First-principles data

Within r2SCAN+rVV10, bis(acetylacetonato)dicarbonylruthenium adsorbed on a full inhibitor layer of acetic acid (bound by AcOH + OH* → C2H3O2* + H2O; 0.7 per nm²) on methylated a-SiO2 representing SiOCH, with surface densities of 2.8 nm⁻² for Si-CH3 and 1.4 nm⁻² for OH (supercell area of 1.45 nm²) (remark: crowded by its periodic images; one patch of a glass that a learned potential made; the slab may have a lower form) is found to have a closest H···O contact, H of the molecule to O of the surface of 2.61 angstrom, a vertical position of the precursor's Ru atom relative to the topmost non-hydrogen atom of the unperturbed layer, positive above of 1.6 angstrom and a Q_Bader(adsorbate) of 0.01 e.
The reaction CCTBA → Co2(CO)5(C6H10)* + CO* (CCTBA = dicobalt hexacarbonyl tert-butylacetylene) on bare cobalt(0001) (supercell area of 1.47 nm²) was studied in rev-vdW-DF2//r2SCAN+rVV10 (remark: not checked against measurements), where its energy of the adsorbed products relative to the separated reactants equals -4.16 eV.
Within transition-state theory on optB88-vdW//r2SCAN+rVV10, the reaction HfCl4 → HfCl3* + Cl* at a full inhibitor layer of thiophene (bound by thiophene → C4H3S* + ½ H2; 4.7 per nm²) on bare Cu(111) (1.48 nm² cell, gas at 10 Pa) (remark: not checked against measurements; the inhibitors move aside, over an unknown barrier; with estimated vibrations) is found to have an Arrhenius activation energy referenced to the adsorbed state at 250 °C of 1.29 eV, a log10 of the forward rate constant from the adsorbed state (s⁻¹) at 250 °C of 0.7, a log10 of the reverse rate constant in s⁻¹ at 250 °C of 12.6 and a log10 of the gross forward rate per site in s⁻¹ at 250 °C, not corrected for the reverse reaction of -7.8.
Within transition-state theory on rev-vdW-DF2//r2SCAN+rVV10, the reaction Si-H* + SiH3Cl → Si-Cl* + SiH4 on Si0.5Ge0.5(100)-(2×1), with one H on each dimer atom (1.22 nm² cell, gas at 10 Pa) (remark: this method missed its lab check on sticking probabilities; one random arrangement of the alloy; with estimated vibrations) is found to have a log10 of the forward rate constant from the adsorbed state (s⁻¹) at 250 °C of -2.4.
Within transition-state theory on r2SCAN+rVV10, the reaction [C3H5O]* + MoCl5 → Cl* + [C3H5O]MoCl4 at a full inhibitor layer of acetone (bound by acetone → C3H5O* + ½ H2; 4.7 per nm²) on bare tungsten(110) (in-plane cell area 1.48 nm², pressure of the gas 10 Pa) (remark: not checked against measurements; each molecule is taken to wait as the bound ion; from a constrained structure, not a true saddle; the top may be a constrained point on the way into the layer; with estimated vibrations) is found to have a log10 of the reverse rate constant in s⁻¹ at 400 °C of 3.7 and a log10 of the reaction probability per surface collision at 400 °C of -0.6.
The reaction Ru(tmm)(CO)3 → Ru(tmm)(CO)2* + CO (Ru(tmm)(CO)3 = tricarbonyl(trimethylenemethane)ruthenium) at a full inhibitor layer of (dimethylamino)trimethylsilane (bound by SiMe3(NMe2) → SiC4H12N* + CH3*; 0.9 per nm²) on bare a-Al2O3 (supercell area of 1.11 nm²) was studied in r2SCAN+rVV10 (remark: an unconfirmed saddle; one patch of a glass that a learned potential made), where its length of the reacting Ru–O bond in the transition-state structure equals 2.70 angstrom and its length of the reacting Ru–C bond in the transition-state structure equals 2.78 angstrom.
The reaction Ta(NMe2)5 → C10H29N5Ta* + H* (by C-H scission; Ta(NMe2)5 = pentakis(dimethylamido)tantalum) on model Ru native oxide: disordered RuO2 overlayer on Ru(0001), 3.8 OH per nm² (supercell area of 1.57 nm²) was studied in rev-vdW-DF2//r2SCAN+rVV10 (remark: r2SCAN+rVV10 missed its lab check on barriers; its electronic state is in doubt; one patch of a glass that a learned potential made; other bonds change too), where its activation energy from the adsorbed state equals 1.08 eV and its transition-state energy relative to the separated reactants equals -0.94 eV.
Tetrakis(dimethylamido)hafnium adsorbed on a full inhibitor layer of (dimethylamino)trimethylsilane (bound by SiMe3(NMe2) + H* → SiC3H9* + C2H7N; 2.8 per nm²) on hydroxylated wurtzite ZnO(0001), with 5.6 bridging OH per nm² (1.44 nm² cell, gas at 10 Pa) was studied in transition-state theory on HSE06-D3(BJ)//r2SCAN+rVV10 (remark: not checked against measurements; the polar slab has an unscreened field; with estimated vibrations), where its log10 of the fractional coverage of physisorbed or chemisorbed intact molecules in equilibrium with the gas at 250 °C, not counting reactions equals -10.2.